Sn(SeO4)2 (tin(IV) selenate) in C2/c, monoclinic | r²SCAN+rVV10 | binding energy of chains: 158 meV/Å